r²SCAN predicts that interstitial nitrogen (Nᵢ) diffusion in o-hafnium oxide (Pca2₁, #29) (path: the lowest for long-range travel along one line, charge -3) (remark: depends on the cell's size; a rival form or path lies close; not checked against measurements) has a lowest principal value of the saddle's elastic dipole less the ground state's orientation average (positive if it expands the crystal) of -9.3 eV, a middle principal value of the saddle's elastic dipole less the ground state's orientation average (positive if it expands the crystal) of -7.8 eV and a highest principal value of the saddle's elastic dipole less the ground state's orientation average (positive if it expands the crystal) of 6.3 eV.
RPBE on rescaled r²SCAN geometries predicts that a freestanding (100) thin film (t = 0.72 nm) of cubic nickel monoaluminide (Pm-3m, #221) (5 atomic layers, both faces Al-terminated, with 6.1 Cl atoms/nm² adsorbed in an ordered layer on the top face, 300 K, current along [010]) (remark: not checked against measurements) has a ballistic conductance per width (Fermi level shifted by -0.2 eV) of 8.92 G₀/nm, a ballistic conductance per width (Fermi level shifted by -0.1 eV) of 8.50 G₀/nm, a ballistic conductance per width (Fermi level shifted by +0.1 eV) of 8.03 G₀/nm and a ballistic conductance per width (Fermi level shifted by +0.2 eV) of 8.65 G₀/nm.
optB88-vdW//r²SCAN+rVV10 predicts that the reaction Hf(MeCp)2Me(OMe) → C14H19HfO* + H* (by C-H scission; Hf(MeCp)2Me(OMe) = methoxo(methyl)bis(methylcyclopentadienyl)hafnium) at a full inhibitor layer of 3-hexyne (bound by hexyne → C6H9* + ½ H2; 3.2 per nm²) on bare (0001) face of ruthenium (1.57 nm² cell) (remark: not checked against measurements) has a transition-state energy (relative to the separated reactants) of 1.33 eV, an activation barrier (from the adsorbed state) of 2.27 eV and a shift of the transition-state energy by the inhibitor (inhibited less uninhibited surface, each at its best site) of 2.91 eV.
rev-vdW-DF2 predicts that SiMe3F adsorbed on bare cubic TaN(100), distorted (coverage 0.65 per nm², reacted: split into SiC3H9 (on N) and F (on Ta), 1 Si-F bond opened) (remark: the same calculation in r2SCAN+rVV10 missed its lab check; the thin slab distorts; the surface is metastable, as it has a lower form; other products may be lower) has a reactive adsorption energy from the gas (negative if exothermic) of -1.29 eV.
HSE06 predicts that (Y_MoV_S) pair in suspended monolayer 2H-MoS₂ (remark: such sites, shapes and spins missed their lab check) has a distance from the Y atom to its nearest neighbour, S (charge -2) of 2.57 Å and a Bader charge of the Y atom (charge -2) of 1.75 e.
ωB97M-V//ωB97X-D3(BJ) gives the reaction ReI⁻(g) → Re(g) + I⁻(g) (remark: not checked against measurements) a dissociation energy at 0 K of 0.90 eV.
r²SCAN gives polar orthorhombic (Pca21) ZrO2 with Co on 6.25% of the cation sites and compensating vacancies on 3.12% of the O sites (stress-free, one quasi-random Zr30Co2O62 cell, single domain, axis 1 the long one and 3 along the polarization as counted from fluorite) (remark: not checked against measurements) an elastic constant C11 of 310 GPa, an elastic constant C22 of 355 GPa, an elastic constant C33 of 367 GPa, an elastic constant C23 of 121 GPa, an elastic constant C13 of 96 GPa and an elastic constant C12 of 118 GPa.
LAK on r²SCAN geometries gives an In atom (neighbours O at 2.09, 2.12, 2.17, 2.18, 2.19 and 2.26 Å; nearest metal Ga at 2.87 Å; 2.56 Å from the defect) at interstitial H (charge +1; as a hydroxyl; nearest metals In at 2.6 Å, In at 2.6 Å, In at 2.9 Å, In at 3.2 Å and Ga at 3.4 Å) in amorphous In-Ga oxide (In:Ga = 2:1) (remark: such values missed their lab check, which had only other elements; a learned potential made the glass) a quadrupole coupling C_Q of ¹¹⁵In of -141 MHz and a field-gradient asymmetry η of 0.61.
transition-state theory on ωB97M(2)//PBE0-D3(BJ) gives the gas-phase reaction PH2(NHtBu) → PH + tBuNH2 (remark: not checked against measurements; the products need a change of spin) a log10 of the high-pressure rate constant in s⁻¹ (200 °C) of -12.3, a log10 of the high-pressure rate constant in s⁻¹ (300 °C) of -7.8 and a log10 of the high-pressure rate constant in s⁻¹ (400 °C) of -4.7.
r²SCAN gives the fcc Rh(111)/rocksalt TiC(001)/fcc Rh(111) heterostructure with a TiC thickness of 4 atomic planes (listed from the bottom up, matched at 15:10:15 surface cells, strained by up to 1.4%, each crystal's close-packed rows turned from the last one's by 4° then 4°, the two leads twinned) (remark: this method missed its lab check; an idealized interface; it has moments that may be an artifact) a work of adhesion (between the TiC and the upper Rh) of 2.92 J/m².
r²SCAN + Boltzmann transport with a constant mean free path predicts that delafossite palladium cobaltate (R-3m, #166) (r2SCAN structure) (remark: this method missed its lab check; the mean Hall coefficient's sign depends on the scattering that is assumed; so anisotropic that a polycrystal's value can lie far from the mean; numerically unsure, as it hardly conducts in one direction) has an ordinary weak-field Hall coefficient at 295 K (negative if electron-like) (field along a) of -1.55 ×10⁻¹⁰ m³/C, an ordinary weak-field Hall coefficient at 295 K (negative if electron-like) (field along c) of -2.40 ×10⁻¹⁰ m³/C and an ordinary weak-field Hall coefficient at 295 K (negative if electron-like) (averaged over directions) of -1.83 ×10⁻¹⁰ m³/C.
ωB97M-V//ωB97X-D3(BJ) gives the dissociation of gaseous NiF(OH)⁺ into Ni(OH) and F⁺ (remark: not checked against measurements) a dissociation energy at 0 K of 11.45 eV.
DLPNO-CCSD(T)/CBS//B3LYP-D4 plus ωB97M-V/SMD solvation with no outer waters predicts that Au(H₂O)₂+ + C₂H₄NO₂- = Au(C₂H₄NO₂)(H₂O) + H₂O (aqueous) (ligand, in any protonation state: glycinate) (remark: the same calculation in ωB97M-V/SMD missed its lab check; the method's mean absolute error on like measurements is 9.5 log units) has a log10 of the binding constant at 25 °C of 17.6.
HSE06 on r²SCAN geometries gives an In atom (bonded to 6 O; 3.71 Å from the defect) at an O vacancy holding one H (charge +1; as H on metal; the missing O was bonded to 1 In and 2 Ga; nearest metals Ga at 1.8 Å, Ga at 2.2 Å, In at 2.5 Å, Ga at 2.8 Å and In at 3.6 Å) in In-Ga-O in the amorphous phase (In:Ga at. ratio 1:1) (remark: such values missed their lab check, which had only other elements; a learned potential made the glass) a quadrupole coupling C_Q of ¹¹⁵In of 72 MHz.
r²SCAN gives the coincidence interface of Si-terminated CoSi2(111) with N-terminated wurtzite AlN(000-1) (matched at 9:13 surface cells, rotated by 13.9°, AlN strained by 0.7% and 0.7%) (remark: not checked against measurements; an idealized interface; its electronic or magnetic state is unsure) a work of cleaving inside the CoSi2, leaving its interfacial layer attached of 2.78 J/m².
rev-vdW-DF2 predicts that Cu/1T-PtSe₂ monolayer (single adatom) (remark: the same calculation in r2SCAN+rVV10 missed its lab check on metal adatoms) has an adsorption energy from the free atom (negative if bound) of -1.820 eV.
ωB97M(2)//PBE0-D3(BJ) predicts that the gas-phase reaction SeI2 + H2O → SeI(OH) + HI (remark: not checked against measurements) has a reaction enthalpy at 298 K of 94.7 kJ/mol.
transition-state theory on rev-vdW-DF2//r²SCAN+rVV10 gives the reaction O-H* + HfCpCl3 → O-Hf(C5H5)Cl2* + HCl (HfCpCl3 = trichloro(cyclopentadienyl)hafnium) on a-Ta₂O₅ with a surface OH coverage of 4.7 per nm² (1.27 nm² cell, gas at 10 Pa) (remark: this method missed its lab check on sticking probabilities; includes a surface proton's move; one patch of a glass that a learned potential made; other bonds change too; the slab has a lower form; with estimated vibrations) a Arrhenius activation energy of the reaction from the adsorbed state (250 °C) of 0.78 eV and a log10 of the rate constant of the reaction from the adsorbed state in s⁻¹ (250 °C) of 5.1.
B2GP-PLYP-D3(BJ)//ωB97X-D3(BJ) predicts that the BCl₂⁺ + H + 2e⁻ channel in electron ionization of gaseous BHCl₂ (remark: not checked against measurements) has a thermochemical threshold energy at 0 K of 11.68 eV.
rev-vdW-DF2//r²SCAN+rVV10 gives the reaction [C2H3O2]* + HfCl4 → Cl* + [C2H3O2]HfCl3 at a full inhibitor layer of acetic acid (bound by AcOH + OH* → C2H3O2* + H2O; 3.4 per nm²) on amorphous SiO2 with 4.1 OH per nm² (1.45 nm² cell) (remark: not checked against measurements; an unconfirmed saddle; one patch of a glass that a learned potential made; the slab has a lower form) a transition-state energy (relative to the separated reactants) of 0.06 eV and an activation barrier (from the adsorbed state) of 1.18 eV.
r²SCAN gives interstitial Ti in wurtzite GaN (P63mc) (net spin 1 μB at charge +3 and 2 μB at charge +2) (remark: one vibration describes it poorly; from an extrapolated curve; such values missed their lab check) a Huang Rhys factor (charge +2, from the geometry of charge +3) of 41.
a mean-field microkinetic model on r²SCAN+rVV10//rev-vdW-DF2 (worse than guessing on published processes) gives thermal ALD of NiSi on Ni/Si-terminated NiSi(111) from Ni(PF3)4, then Si2H6 (doses: 10 Pa for 2 s then 100 Pa for 10 s, with 5 s purges) (remark: this model missed its lab check; no growth of NiSi; that may be false, as this functional puts deposition too far uphill) a net Ni growth per cycle (400 °C) of 0.00 atoms/nm² and a net Si growth per cycle (400 °C) of 0.00 atoms/nm².
optB88-vdW//rev-vdW-DF2 gives Mo((CH3)3CN)2(N(CH3)2)2 adsorbed on Mo(110) precovered with 1.7 N(CH3)2 per nm² (1.75 nm² cell) (remark: the same calculation in rev-vdW-DF2 missed its lab check on clean surfaces) an adsorption energy (negative if bound) of -4.25 eV and a change in adsorption energy from the clean surface (positive if weaker) of 0.44 eV.
r²SCAN+rVV10 predicts that orthorhombic Pca2₁ ZrO₂ ((011) film at 0% biaxial strain, single domain, axis 1 the long one and 3 along the polarization as counted from fluorite) (remark: not checked against measurements) has a piezoelectric constant e33 of -1.66 C/m², a piezoelectric constant e31 of -1.67 C/m², a piezoelectric constant e32 of -1.91 C/m², a piezoelectric constant e15 of -0.26 C/m² and a piezoelectric constant e24 of 0.73 C/m².
r²SCAN gives the Σ83(735)[11-2] symmetric tilt grain boundary in fcc aluminum a radius of the largest interstitial hole, to the nearest nucleus of 2.26 Å.
optB88-vdW//rev-vdW-DF2 predicts that Al(CH₂CHCH₂)Cl(ads) on CoAl(110) with Al/Co termination (remark: the same calculation in rev-vdW-DF2 missed its lab check) has a formation energy (against Al(s), CH4(g), HCl(g) and H2(g)) of -0.43 eV.
HSE06 predicts that a single oxygen vacancy near the interface between (100)-oriented orthorhombic Hf₀.₅Zr₀.₅O₂ and the amorphous SiO₂ beneath it (3.0 Å into the orthorhombic Hf0.5Zr0.5O2 from interface 1, at a site bonded to 2 Hf + 2 Zr) (remark: one site in one model; a nearby site is lower; a lower state of another sort isn't counted; this method missed its lab check) has a transition level above valence band of orthorhombic Hf0.5Zr0.5O2 (+2/+1) of 4.06 eV, a transition level below conduction band of orthorhombic Hf0.5Zr0.5O2 (+2/+1) of 1.51 eV, a transition level above valence band of amorphous SiO2 (+2/+1) of 4.67 eV and a transition level below conduction band of amorphous SiO2 (+2/+1) of 2.81 eV.
a collision-limit estimate on CCSD(T)//PBE0-D3(BJ) gives the gas-phase reaction ZrF4 → ZrF3 + F (remark: not checked against measurements) a log10 of an upper bound on the high-pressure rate constant in s⁻¹ (200 °C) of -54.1, a log10 of an upper bound on the high-pressure rate constant in s⁻¹ (300 °C) of -41.7 and a log10 of an upper bound on the high-pressure rate constant in s⁻¹ (400 °C) of -32.9.
harmonic transition-state theory on RPBE//rev-vdW-DF2 gives *CH₂CHCH₂ + *O → *CH₂CHCH + *OH on Rh(111) a log10 of the forward rate constant in s⁻¹ (200 °C, per site at unit coverages) of -3.0, a log10 of the forward rate constant in s⁻¹ (300 °C, per site at unit coverages) of -0.2, a log10 of the forward rate constant in s⁻¹ (400 °C, per site at unit coverages) of 1.7 and a log10 of the backward rate constant in s⁻¹ (300 °C, per site at unit coverages) of 3.7.
r²SCAN predicts that a substitutional zirconium impurity at the silicon site in 4H-silicon carbide (4H polytype, charge 0, on the Si site with 4 C at 1.88 to 1.89 Å) (remark: such values missed their lab check; the frozen core may make Si's shifts 10 to 20% too large) has an initial-state Si 2p binding-energy shift from the perfect crystal (mean over 9 atoms 3.1 Å from the defect's centre) of -0.01 eV, an initial-state Si 2p binding-energy shift from the perfect crystal (one atom 3.2 Å from the defect's centre) of 0.00 eV and an initial-state Si 2p binding-energy shift from the perfect crystal (one atom 4.9 Å from the defect's centre) of 0.18 eV.
r²SCAN gives a complex of an interstitial chlorine atom and a substitutional arsenic dopant in diamond cubic silicon (charge 0, Cs symmetry, local vibrational mode: the only one, mainly a stretch of Si-Cl) a harmonic wavenumber of 547 cm-1, a harmonic wavenumber (64-site cell, one k-point) of 551 cm-1, a harmonic wavenumber (³⁷Cl in place of ³⁵Cl at the defect's Cl) of 542 cm-1 and a harmonic wavenumber (³⁰Si in place of ²⁸Si at a Si 2.06 Å from the defect's Cl) of 540 cm-1.
HSE06 on r²SCAN geometries gives a Ga atom (bonded to 5 O; to 4 O without the defect; 3.04 Å from the defect) at interstitial H (charge -1; as a hydroxyl; nearest metals Ga at 2.5 Å, Ga at 2.5 Å, Zn at 2.9 Å, Ga at 3.0 Å and Ga at 3.2 Å) in Ga-Zn-O in the amorphous phase (Ga:Zn at. ratio 2:1) (remark: such values missed their lab check; a learned potential made the glass; metals trap two of the electrons, and in HSE06 such forms are almost never as stable as charge +1; includes a lasting rearrangement of the glass; the sign means little, as η is near 1) a quadrupole coupling C_Q of ⁷¹Ga of -24.9 MHz.